r²SCAN gives HfSc2Rb2O6 (P6_3/mcm, hexagonal) a density of 5.07 g/cm^3, an energy relative to competing phases of 31 meV/atom and a cohesive energy per atom of 6.19 eV atom⁻¹. r²SCAN gives Sc7PtPdBi7Sr16O48 (P1, triclinic) a formation enthalpy of -2.55 eV atom⁻¹. GW (G₀W₀@r2SCAN) predicts that LuAcSe3 (Pnma) (start: r²SCAN) has a theoretical energy band gap of 3.57 eV. r2SCAN+U gives Mo4FeBa5O20 (I4_1/a, tetragonal) a formation enthalpy of -2.46 eV atom⁻¹. HSE gives CaTi2O5 (Pmmn) a cell volume per atom of 13.0 Å3/atom. r²SCAN gives a SnAuPt4CoCa(001) slab (Pmmn, orthorhombic) (remark: on (001), with the saddle 0.37 eV below the gas) a r2SCAN H2O(g) dissociative chemisorption barrier of 0.00 eV. RPBE predicts that the (100) surface of MgHfZr4N6 (Cmmm) has a RPBE-calculated hydrogen adsorption energy ΔE_H* of -0.17 eV. r²SCAN gives Ag3Pt2F (P-3m1, trigonal) a formation enthalpy of -0.43 eV atom⁻¹. r²SCAN gives TaTi12Zr6SbO40 (P2, monoclinic) a compression modulus of 181 GPa. r²SCAN gives a ZrGeSi(010) slab (Cmcm, orthorhombic) a surface energy per unit area of 1.79 J/m^2. r²SCAN gives Na2LiAgO2 (Ibam) a cell volume per atom of 13.2 Å3/atom. r²SCAN gives Cu2Mo4O13 (P-1) (no spin) a theoretical energy band gap of 0.81 eV.